Calculated properties

Compound, Case, Method, Remark, O 1s core-level binding energy shift relative to the O average in the defect-free film [eV]
"amorphous mixed oxide of indium, gallium and zinc in the atomic proportions 2:1:1", "O atom (of a hydroxyl; neighbours Ga at 1.89 Å (which has 4 O), Zn at 2.17 Å (5 O), In at 2.19 Å (5 O); H at 1.012 Å; 1.01 Å from the defect) at interstitial H (charge +1; as a hydroxyl; nearest metals Ga at 2.5 Å, In at 2.6 Å, In at 2.6 Å, Zn at 2.8 Å and In at 2.9 Å)", r2SCAN ΔSCF, "a learned potential made the glass; without the cell's charged background, about 0.2 eV higher per unit of positive charge", 1.55